DFT results

When TiZr2B6 (P6/mmm) is calculated with DFT (r2SCAN), the elastic shear modulus is 244 GPa and the Young's modulus E is 550 GPa.
We ran DFT (r2SCAN) on Ca2Tl2O5 (102) (C2/m) and found that its specific surface energy is 1.1 J/m^2.
When Ge4SiO4TeSe5 (C2221) is calculated with DFT (r2SCAN), the magnetic moment is 0.0 μB per atom.
When Ba5C24F8 (P-3) is calculated with DFT (r2SCAN), the formation energy is -1.4 eV/atom.
When Cu3AgO2 (Cmce) (temperature: 600, bands: hse06, carriers: holes, doping: 19) is calculated with strained cells' levels (r2SCAN, without spin-orbit coupling), the deformation potential constant for holes is 4.1 eV.
When Hf3Sc2N4 (P-3m1) is calculated with Eliashberg theory (on r2SCAN's linear response, with PBEsol's spin-orbit correction), the λ × mean-squared phonon energy from r2SCAN (SOC correction included, if any) is 565 meV² and the logarithmic average phonon frequency ω_log in r2SCAN, including any spin-orbit correction is 23.8 meV.
We ran hybrid DFT (HSE06) on CuLaPbSe3 (Pnma) and found that its formation energy is -1.2 eV/atom.
When Cu10SrO6 (Aea2) is calculated with r2SCAN+U, the elastic shear modulus is 10 GPa and the Young's modulus E is 29 GPa.
When Be3ZnSe4 (P-43m) (temperature: 500) is calculated with r2SCAN+rVV10, the lattice thermal conductivity along the most conductive direction at 500 K (BTE, r2SCAN) is 15.94 W/mK, the isotope-pure κph at T = 500 K, averaged over directions (BTE, r2SCAN) is 17.17 W/mK, the r2SCAN BTE 4ph share of heat-carrying phonon scattering at T = 500 K is 11.6 %, the phonon mean free path at 50% cumulative lattice thermal conductivity at 500 K (BTE, r2SCAN) is 75.8 nm, the lattice thermal conductivity κa at 500 K from r2SCAN BTE calculations is 15.94 W/mK and the b-axis κl at T = 500 K obtained by solving the BTE with the r²SCAN functional is 15.94 W/mK.
When Cr3Y2O12 (C222) (wavelength: 193) is calculated with hybrid DFT (HSE06), the 193 nm refractive index calculated with the HSE06 hybrid functional is 2.03 and the HSE06 birefringence at 193 nm is 0.264.
When Hf4C3N (R-3m) (spin-orbit: if heavy) is calculated with Ziman's formula (on r2SCAN's electron-phonon coupling, with PBEsol's spin-orbit correction), the temperature coefficient of the phonon-limited resistivity at room temperature (r2SCAN, with any spin-orbit correction) is 0.488 % per K.
We ran hybrid DFT (HSE06) on In2CuPSe2 (I-4m2) (temperature: 300) and found that its HSE06 lattice thermal conductivity κ_lat in the c direction at room temperature from the phonon Boltzmann equation is 6.21 W/mK.
We ran r2SCAN+rVV10 on Be2LaB3O8 (P1) and found that its density is 4.58 g/cc, its formation energy with respect to competing phases is 44 meV atom⁻¹ and its cohesive energy per atom is 6.83 eV/atom.
When GaScMnS4 (Pnma) is calculated with DFT (r2SCAN), the formation energy is -1.4 eV/atom.
We ran DFT (r2SCAN) on ZrScN2 (P4/mmm) (spin-orbit: if heavy) and found that its r2SCAN resistivity of a square wire of width 8 nm at room temperature, including any spin-orbit correction is 26.9 uOhm cm.
When Al6Tl4Na4Si6O24BrF (R3) is calculated with hybrid DFT (HSE06), the phonon thermal conductivity in the direction of highest conductivity at room temperature from HSE06 Boltzmann transport calculations is 1.29 W/mK.
We ran the bands' velocities (r2SCAN, with PBEsol's spin-orbit correction) on Al2Ta3C (P4132) and found that its Drude plasma frequency from r2SCAN, SOC-corrected where applicable is 1.94 eV.
We ran r2SCAN+D4 on Cu2Te (P-3m1) and found that its intraband plasma frequency maximised over crystal directions is 6.62 eV, its resistivity scaling figure of merit ρ0 × λ is 10.3 10⁻¹⁶ Ω m², its resistivity–mean free path product along the most favorable axis is 10.0 10⁻¹⁶ Ω m² and its ρλ along the worst axis is 10.5 10⁻¹⁶ Ω m².
When Mg4Si6O6N6Te (P-43m) is calculated with fully quasi-harmonic phonons in HSE06 (with r2SCAN's k-mesh correction), the αV/3 (300 K, full QHA, HSE06) is 3.7 ppm/°C.
When CuRhSi (Pnma) is calculated with DFT (r2SCAN), the density is 8.67 g/cc, the formation energy with respect to competing phases is 84 meV atom⁻¹, the cohesive energy per atom is 5.15 eV/atom and the DOS at EF is 0.38 per eV per atom.
We ran hybrid DFT (HSE06) on GdLaO3 (Pna21) and found that its computed Eg is 5.9 eV.
When BiLaO4 (Cmc21) is calculated with G0W0 from r2SCAN (with r2SCAN's spin-orbit coupling added), the computed direct QP gap (G₀W₀+SOC) is 2.69 eV and the computed Eg,dir − Eg (G0W0+SOC) is 0.04 eV.
We ran r2SCAN+rVV10, with independent particles on In4SnBi4 (I4/m) and found that its film k at 193 nm is 1.95 and its film n at 193 nm is 0.31.
When chalcopyrite ZnGeAs2 (I-42d) (wavelength: 630, thickness: 500, diameter: 5, bias: 0, gap: HSE06, bands: semilocal, shift: 0.16) is calculated with HSE06, with r2SCAN's spin-orbit correction and a shift set by hand (remark: with an input set by hand), the computed energy gap of the photodiode's absorbing layer is 1.12 eV.